rev-vdW-DF2 predicts that the (100) facet of tetragonal La$_{3}$PtTe$_{2}$ (I4/mmm, tetragonal) (6.7 Å film) has a vacuum work function of 3.22 eV.